Calculated properties

Cu3MgFe2O8 [R-3m], (11-20) facet, terminated by half a plane of Cu2O4 over CuMgFe2O4 by r2SCAN meta-GGA -> WF 5.42 eV